{"compound": "amorphous InGaZnO4 (cooled at 270 K/ps)", "system": "13 non-hydroxyl O atoms (those within 4 Å of the defect) at interstitial H (charge +1; as a hydroxyl; nearest metals Ga at 2.5 Å, In at 2.7 Å, Zn at 3.0 Å, In at 3.2 Å and Ga at 3.6 Å)", "method": "r2SCAN meta-GGA", "remark": "not checked against measurements; a learned potential made the glass; without the cell's charged background, about 0.2 eV higher per unit of positive charge", "initial-state ⟨EB(defect) − EB(no defect)⟩ for the O 1s level of the same atoms [eV]": 0.09}